Calculated properties

Calculations on amorphous antimony-sulfur (60 at.% Sb and 40 at.% S) with r2SCAN+rVV10 (remark: a learned potential made the glass; this method failed its lab check; its conductivities tend to be low) yield an Allen-Feldman thermal conductivity at 300 K of 0.176 W m⁻¹ K⁻¹ and a thermal diffusivity α at 300 K of 0.130 mm²/s.

Calculations on a-Se0.95In0.05 with r2SCAN+rVV10 (remark: a learned potential made the glass; this method failed its lab check; its conductivities tend to be low) yield an Allen-Feldman thermal conductivity at 300 K of 0.132 W m⁻¹ K⁻¹ and a thermal diffusivity α at 300 K of 0.102 mm²/s.

With r2SCAN+rVV10, we obtain for amorphous Ge29As22Se27S22 (remark: a learned potential made the glass; this method failed its lab check; its conductivities tend to be low) an Allen-Feldman thermal conductivity at 300 K of 0.171 W m⁻¹ K⁻¹ and a thermal diffusivity α at 300 K of 0.121 mm²/s.

With r2SCAN+rVV10, we obtain for a-Nb0.61Zr0.39Ox (remark: a learned potential made the glass; this method failed its lab check; its conductivities tend to be low) an Allen-Feldman thermal conductivity at 300 K of 0.880 W m⁻¹ K⁻¹ and a thermal diffusivity α at 300 K of 0.383 mm²/s.

Calculations on a-Se0.65Te0.28As0.07 with r2SCAN+rVV10 (remark: a learned potential made the glass; this method failed its lab check; its conductivities tend to be low) yield an Allen-Feldman thermal conductivity at 300 K of 0.142 W m⁻¹ K⁻¹ and a thermal diffusivity α at 300 K of 0.113 mm²/s.

Calculations on amorphous Al62La38 oxide with r2SCAN+rVV10 (remark: a learned potential made the glass; this method failed its lab check; its conductivities tend to be low) yield an Allen-Feldman thermal conductivity at 300 K of 0.853 W m⁻¹ K⁻¹ and a thermal diffusivity α at 300 K of 0.389 mm²/s.

With r2SCAN+rVV10, we obtain for a-Hf0.76Ta0.17Zr0.07Ox (remark: a learned potential made the glass; this method failed its lab check; its conductivities tend to be low) an Allen-Feldman thermal conductivity at 300 K of 0.858 W m⁻¹ K⁻¹ and a thermal diffusivity α at 300 K of 0.339 mm²/s.

Calculations on a-Te0.51As0.26Si0.23 with r2SCAN+rVV10 (remark: a learned potential made the glass; this method failed its lab check; its conductivities tend to be low) yield an Allen-Feldman thermal conductivity at 300 K of 0.119 W m⁻¹ K⁻¹ and a thermal diffusivity α at 300 K of 0.0999 mm²/s.

With r2SCAN+rVV10, we obtain for a-Te0.6S0.32As0.08 (remark: a learned potential made the glass; this method failed its lab check; its conductivities tend to be low) an Allen-Feldman thermal conductivity at 300 K of 0.144 W m⁻¹ K⁻¹ and a thermal diffusivity α at 300 K of 0.118 mm²/s.

Calculations on amorphous germanium-phosphorus-selenium (20 at.% Ge, 10 at.% P and 70 at.% Se) with r2SCAN+rVV10 (remark: a learned potential made the glass; this method failed its lab check; its conductivities tend to be low) yield an Allen-Feldman thermal conductivity at 300 K of 0.144 W m⁻¹ K⁻¹ and a thermal diffusivity α at 300 K of 0.112 mm²/s.

With r2SCAN+rVV10, we obtain for a-In0.95Ge0.05Ox (remark: a learned potential made the glass; this method failed its lab check; its conductivities tend to be low) an Allen-Feldman thermal conductivity at 300 K of 0.793 W m⁻¹ K⁻¹ and a thermal diffusivity α at 300 K of 0.321 mm²/s.

Calculations on a-Se0.4Sb0.35Ge0.25 with r2SCAN+rVV10 (remark: a learned potential made the glass; this method failed its lab check; its conductivities tend to be low) yield an Allen-Feldman thermal conductivity at 300 K of 0.163 W m⁻¹ K⁻¹ and a thermal diffusivity α at 300 K of 0.120 mm²/s.